Within DFT-PBE, monoclinic MoWReO9 (space group #10) is found to have an enthalpy of formation of -1.91 eV atom⁻¹.